harmonic transition-state theory on RPBE//rev-vdW-DF2 gives the reaction AlH(acac)* → Al(acac)* + H* on Al/Rh-terminated RhAl(110) (acac: acetylacetonate) (remark: an earlier saddle may be higher) a log10(k$_f$/s⁻¹) at 200 °C of 12.2, a log10(k$_f$/s⁻¹) at 300 °C of 12.4, a log10(k$_f$/s⁻¹) at 400 °C of 12.6 and a base-10 logarithm of the per-site reverse rate constant in s⁻¹ at 300 °C and unit coverages of 12.1.
harmonic transition-state theory on rev-vdW-DF2 gives PF_ads → F_ads + P_ads on the (0001) surface of ruthenium (remark: this method missed its lab check on barriers) a log10(k$_f$/s⁻¹) at 200 °C of 4.0, a log10(k$_f$/s⁻¹) at 300 °C of 5.6, a log10(k$_f$/s⁻¹) at 400 °C of 6.7 and a base-10 logarithm of the per-site reverse rate constant in s⁻¹ at 300 °C and unit coverages of 5.7.
r²SCAN+rVV10 predicts that Sc-doped wurtzite AlN with Sc on 8.33% of cation sites ((0001) layer biaxially strained by -2%, one Al$_{44}$Sc$_4$N$_{48}$ quasirandom cell, no configurational averaging) (remark: not checked against measurements) has an ε$_{11}$^S (static, ⊥ c) of 7.93 and an ε$_{33}$^S (static) of 9.46.
r²SCAN+rVV10 gives an extra Se atom at an in-layer interstitial site of free-standing ML 2H-WSe$_2$ at 2% compressive biaxial strain (remark: the same atoms are lower as another defect; such values missed their lab check) an acceptor ionization energy (0/-) of 1.89 eV, a transition level ε(0/-) measured down from the CBM of -0.12 eV, a Fermi-level position of the 0/-1 charge-state transition, with the vacuum level as zero of -3.38 eV, a transition level ε(-/2-) measured from the VBM of 2.18 eV, a transition level ε(-/2-) measured down from the CBM of -0.42 eV and a Fermi-level position of the -1/-2 charge-state transition, with the vacuum level as zero of -3.08 eV.